DFT results

According to LDA, a bilayer of WSiGeN4 (N-Si-N-W-N-Ge-N from the bottom) on MoSi2N4 midway between AbBcBbA BcCaCcB and AbBcBbA CaAbAaC stacking (stacking written from the bottom layer up, anion sites capitalized, lattice mismatch fully accommodated by strain) (remark: not checked against measurements) has an E − E(AbBcBbA BcCaCcB) of 10.69 meV per unit cell, an interlayer distance between facing atomic planes of 3.102 Å and a potential step (top vacuum minus bottom vacuum) of -542.7 mV. According to r2SCAN+rVV10, a bilayer of WSiGeN4 (N-Ge-N-W-N-Si-N from the bottom) on WSiGeN4 (N-Si-N-W-N-Ge-N from the bottom) with its upper layer shifted 5/12 of the cell's long diagonal from AbBcBbA AbBcBbA stacking (sites lettered from the bottom, anions in capitals, AbBcBbA BcCaCcB is at 1/3) (remark: not checked against measurements) has an E − E(AbBcBbA BcCaCcB) of 8.64 meV per unit cell, an interlayer distance between facing atomic planes of 2.903 Å and a potential step (top vacuum minus bottom vacuum) of 60.3 mV. At the optB86b-vdW level, a bilayer of MoSiGeN4 (N-Ge-N-Mo-N-Si-N from the bottom) on MoSi2N4 midway between AbBcBbA BcCaCcB and AbBcBbA CaAbAaC stacking (stacking written from the bottom layer up, anion sites capitalized, lattice mismatch fully accommodated by strain) (remark: not checked against measurements) shows an E − E(AbBcBbA BcCaCcB) of 14.50 meV per unit cell, an interlayer distance between facing atomic planes of 3.018 Å and a potential step (top vacuum minus bottom vacuum) of 573.1 mV. According to rev-vdW-DF2, a bilayer of WSiGeN4 (N-Si-N-W-N-Ge-N from the bottom) on WSi2N4 in AbBcBbA CaAbAaC stacking (stacking written from the bottom layer up, anion sites capitalized, lattice mismatch fully accommodated by strain) (remark: not checked against measurements) has an E − E(AbBcBbA BcCaCcB) of 0.04 meV per unit cell, an interlayer distance between facing atomic planes of 2.998 Å, a potential step (top vacuum minus bottom vacuum) of -696.6 mV, an interlayer C-mode frequency (rigid-layer approximation) of 14.7 cm-1 and a rigid-layer breathing mode frequency of 26.2 cm-1. According to optB86b-vdW, a parallel bilayer of MoSi2N4 in AbBcBbA AbBcBbA stacking (at +4% biaxial strain, sites lettered from the bottom, anions in capitals) (remark: not checked against measurements) has an E − E(AbBcBbA BcCaCcB) of 75.11 meV per unit cell and an interlayer distance between facing atomic planes of 3.540 Å.